r2SCAN meta-GGA gives cubic IrTa (Pm-3m) a formation energy per atom of -0.30 eV per atom. r2SCAN meta-GGA gives tetragonal Fe3Ti3C (P4/nmm) a largest local moment of 2.65 μ_B, a μ0M of 0.52 T, an unsigned degree of spin polarisation at EF of 30 % and an energetic preference for ferromagnetism over the lowest-lying alternative ordering of 16 meV per magnetic atom. r2SCAN+U predicts that GaCrWO6 (Cmmm) has a total magnetic moment per atom of 0.00 μB per atom. HSEsol predicts that Cs2MgBrCl3 (Pnma) has a formation energy per atom of -2.06 eV per atom. r2SCANh gives orthorhombic Y2SrS4 (Pnma) a calculated direct gap Eg^dir of 2.82 eV, a D_calc of 3.80 g/cc and an energy relative to the most stable decomposition products of -38 meV/atom. In experiments on Y2SrS4 (Pnma), the band gap is 3.1 eV (orthorhombic) and the density is 3.82 g/cm³ (orthorhombic, X-ray density). r2SCAN+rVV10 predicts that monoclinic AuCuK2Br6 (P21/c) has an energy relative to the most stable decomposition products of -1 meV/atom and a cohesive energy Ec of 2.86 eV per atom. GGA-PBE predicts that TaOs (Pnma) has a total magnetic moment per atom of 0.00 μB per atom. r2SCAN+rVV10 gives tetragonal La2RbBr5 (I4/mcm) a total magnetic moment per atom of 0.00 μB per atom. r2SCAN+U gives trigonal CrCaNaF6 (P312) (remark: the magnetic order is undecided) a total magnetic moment per atom of 0.33 μB per atom. r2SCAN meta-GGA predicts that cubic RuLi3O4 (I-43m) has a formation energy per atom of -1.80 eV per atom. r2SCAN meta-GGA predicts that orthorhombic FeVB2 (Pmc21) has a total magnetic moment per atom of 0.58 μB per atom. r2SCAN meta-GGA gives triclinic Au4ICl7 (P1) a cell volume per atom of 31.0 Å³/atom. GW (G0W0@r2SCAN) predicts that KLiMgSe2 (I-4m2) has a calculated energy gap of 4.44 eV. HSE06 hybrid DFT predicts that orthorhombic GaK3As2 (Ibam) has a calculated energy gap of 1.26 eV. r2SCAN meta-GGA predicts that Ti8H7 (Fm-3m) has a D_calc of 4.47 g/cc, an energy relative to the most stable decomposition products of 60 meV/atom, a cohesive energy Ec of 3.92 eV per atom and a N(EF) of 0.89 per eV per atom. r2SCAN meta-GGA gives rhombohedral PdPb2TeO6 (R-3) a cell volume per atom of 13.7 Å³/atom. r2SCAN meta-GGA gives hexagonal PdRuTc2 (P63/mmc) a D_calc of 11.84 g/cc, a cohesive energy Ec of 5.71 eV per atom and a N(EF) of 1.10 per eV per atom. GGA-PBE predicts that tetragonal Nb6Ti2Zr (I4/mmm) has a cell volume per atom of 18.5 Å³/atom. r2SCAN meta-GGA predicts that orthorhombic Fe2MgAs (Cmcm) has a cell volume per atom of 15.6 Å³/atom. HSE06 hybrid DFT predicts that orthorhombic GaGe2Sb (Pmn21) has a calculated direct gap Eg^dir of 0.40 eV. HSE06 hybrid DFT gives trigonal MnNiS2 (P-3m1) a D_calc of 4.62 g/cc. r2SCAN meta-GGA gives trigonal Mg7Li2 (P-31m) a D_calc of 1.58 g/cc, a cohesive energy Ec of 1.71 eV per atom and a N(EF) of 0.331 per eV per atom. PBEsol+DMFT at 600 K gives CrTiTaO6 (P42nm) a minimum of the magnetic-ion character at the VBM and at the CBM (DMFT, 0 if gapless or if the gap is set by a wide band) of 27 % and a mean persistent Cr moment (DMFT) of 2.9 μ_B. HSEsol predicts that trigonal Bi2Ba3Si3O12 (P-3) has a cell volume per atom of 15.8 Å³/atom. G0W0@HSE06 gives cubic perovskite AgNiF3 (Pm-3m) (start: HSE06) a QP energy gap Eg from HSE06-based G0W0 of 4.83 eV, a G0W0/HSE06 lowest spin-allowed direct bandgap of 4.85 eV, an exchange splitting of the conduction band minimum from G0W0 on top of HSE06 of 0.00 eV and an exchange splitting of the valence band maximum from G0W0 on top of HSE06 of 0.00 eV. r2SCAN meta-GGA gives monoclinic ZrCu3F13 (Cm) a formation energy per atom of -2.28 eV per atom. r2SCAN+U gives orthorhombic CoRbF4 (Aem2) a formation energy per atom of -2.52 eV per atom. r2SCAN+rVV10 gives rhombohedral Sb2S3 (R-3m) a D_calc of 4.63 g/cc, an energy relative to the most stable decomposition products of 76 meV/atom and a cohesive energy Ec of 3.21 eV per atom. In experiments on Sb2S3 (Pnma), the cohesive energy is 3.12 eV per atom (heats of formation). In experiments on Sb2S3 (stibnite, Pnma), the density is 4.63 g/cm³ (calculated from X-ray cell). r2SCAN meta-GGA gives orthorhombic RuSnSe (Pmn21) a cell volume per atom of 19.6 Å³/atom. r2SCAN+U gives NbVF6 (P63/mmc) a calculated energy gap of 0.79 eV. r2SCAN+U+rVV10 gives MnSbF8 (Cmcm) a D_calc of 3.90 g/cc and an energy relative to the most stable decomposition products of 38 meV/atom. r2SCAN+rVV10 predicts that cubic PbCsCl3 (Pm-3m) has a calculated energy gap of 2.31 eV.